* GaAlN₂ (space group P3m1), 33% unlike-species pairs, P3m1 ordering: DFT-LDA (remark: doubtful: it includes the strain energy of another functional's geometry) formation energy -1.19 eV/atom
* Fe₄PtNi₃ (space group C2/m): SevenNet-0 (machine-learned potential) formation energy -0.07 eV/atom
* Ca₃TiCBi₂ (space group P6̄m2): DFT (PBE) formation energy -0.26 eV/atom
* Pt2ZnSe3 (space group P-3m1): DFT (PBEsol) formation energy -0.39 eV/atom